Simulation summary

Task: estimate the r2SCAN result for β-Bi<sub>2</sub>O<sub>3</sub> (remark: without LO-TO splitting).
Answer: highest Γ-point phonon frequency 634 cm^-1

Task: estimate the r2SCAN result for SrLaC4 in I41/amd.
Answer: B<sub>0</sub> 74 GPa